| crystal | system | method | remark | E_seg at the most stable site, relative to a bulk TiSi2 interstitial site (negative = bound) [eV] |
|---|---|---|---|---|
| interstitial F at the (113) twin boundary in C54 TiSi2 | one solute atom per 0.72 nm², with a the shortest axis and c the longest | RPBE | not checked against measurements | -2.38 |